junction between CdTe and Cd0.9375Mg0.0625Se0.1875Te0.8125, (001) orientation, at the in-plane lattice constant of CdTe by HSE06 + spin-orbit coupling -> E_c(Cd0.9375Mg0.0625Se0.1875Te0.8125) - E_c(CdTe) -0.125 eV, E_v(CdTe) - E_v(Cd0.9375Mg0.0625Se0.1875Te0.8125) 0.079 eV, computed energy gap of CdTe 1.266 eV, computed energy gap of Cd0.9375Mg0.0625Se0.1875Te0.8125 1.221 eV
junction between β-Al0.75In0.5Ga0.75O3 and β-Al0.75Ga1.25O3, (−201) orientation, at the in-plane lattice constant of β-AlIn0.25Ga0.75O3 by a dielectric-dependent hybrid + spin-orbit coupling -> E_c(β-Al0.75Ga1.25O3) - E_c(β-Al0.75In0.5Ga0.75O3) 0.389 eV, computed energy gap of β-Al0.75In0.5Ga0.75O3 4.963 eV, computed energy gap of β-Al0.75Ga1.25O3 5.784 eV
junction between Zn0.5Mg0.5S and GaAs0.125P0.875, (110) orientation, at the in-plane lattice constant of GaAs0.125P0.875 by HSE06 + spin-orbit coupling (remark: this method failed a lab check: barrier for electrons) -> E_c(GaAs0.125P0.875) - E_c(Zn0.5Mg0.5S) -0.155 eV
junction between In0.375Al0.625P and AlAs0.8125P0.1875, (001) orientation, at the in-plane lattice constant of GaAs by HSE06 + spin-orbit coupling -> E_c(AlAs0.8125P0.1875) - E_c(In0.375Al0.625P) 0.000 eV, E_v(In0.375Al0.625P) - E_v(AlAs0.8125P0.1875) -0.182 eV, computed energy gap of In0.375Al0.625P 2.141 eV, computed energy gap of AlAs0.8125P0.1875 1.959 eV
junction between InAs and AlSb, (001) orientation, at the in-plane lattice constant of InAs0.9375P0.0625 by HSE06 + spin-orbit coupling -> E_c(AlSb) - E_c(InAs) 1.331 eV, E_v(InAs) - E_v(AlSb) -0.236 eV, computed energy gap of InAs 0.306 eV, computed energy gap of AlSb 1.400 eV; vs expt.: the interface of AlSb with InAs: conduction band offset 1.35 eV (AlSb's edge is the higher, 300 K), valence band offset 0.13 eV (in size)
junction between Ba0.5Pb0.5TiO3 and NaTaO3, (001) orientation, at the in-plane lattice constant of SrTiO3 by a dielectric-dependent hybrid + spin-orbit coupling (remark: this method failed a lab check: barrier for electrons) -> E_c(NaTaO3) - E_c(Ba0.5Pb0.5TiO3) 0.600 eV
junction between AlAs0.1875P0.625Sb0.1875 and In0.4375Ga0.5625P, (001) orientation, at the in-plane lattice constant of Al0.75Ga0.25As by HSE06 + spin-orbit coupling -> E_c(In0.4375Ga0.5625P) - E_c(AlAs0.1875P0.625Sb0.1875) 0.279 eV, E_v(AlAs0.1875P0.625Sb0.1875) - E_v(In0.4375Ga0.5625P) 0.003 eV, computed energy gap of AlAs0.1875P0.625Sb0.1875 1.647 eV, computed energy gap of In0.4375Ga0.5625P 1.930 eV
junction between ZnSe and In0.3125Ga0.6875As, (110) orientation, at the in-plane lattice constant of GaAs by HSE06 + spin-orbit coupling (remark: this method failed a lab check: barrier for electrons) -> E_c(In0.3125Ga0.6875As) - E_c(ZnSe) -0.300 eV
junction between InAs0.8125P0.1875 and In0.0625Al0.3125Ga0.625Sb, (001) orientation, at the in-plane lattice constant of GaSb by HSE06 + spin-orbit coupling -> E_c(In0.0625Al0.3125Ga0.625Sb) - E_c(InAs0.8125P0.1875) 1.057 eV, E_v(InAs0.8125P0.1875) - E_v(In0.0625Al0.3125Ga0.625Sb) -0.505 eV, computed energy gap of InAs0.8125P0.1875 0.393 eV, computed energy gap of In0.0625Al0.3125Ga0.625Sb 0.945 eV
junction between Ge and In0.4375Al0.125Ga0.4375P, (110) orientation, at the in-plane lattice constant of GaAs by HSE06 + spin-orbit coupling (remark: this method failed a lab check: barrier for electrons) -> E_c(In0.4375Al0.125Ga0.4375P) - E_c(Ge) 0.316 eV
junction between Si0.28125Ge0.71875 and Si0.5Ge0.5, (001) orientation, at the in-plane lattice constant of Ge by HSE06 + spin-orbit coupling -> E_c(Si0.5Ge0.5) - E_c(Si0.28125Ge0.71875) -0.226 eV, E_v(Si0.28125Ge0.71875) - E_v(Si0.5Ge0.5) 0.119 eV, computed energy gap of Si0.28125Ge0.71875 0.774 eV, computed energy gap of Si0.5Ge0.5 0.668 eV
junction between PbZr0.75Sn0.25O3 and La0.5Bi0.5ScO3, (001) orientation, at the in-plane lattice constant of BaSnO3 by a dielectric-dependent hybrid + spin-orbit coupling (remark: this method failed a lab check: barrier for electrons) -> E_c(La0.5Bi0.5ScO3) - E_c(PbZr0.75Sn0.25O3) 0.349 eV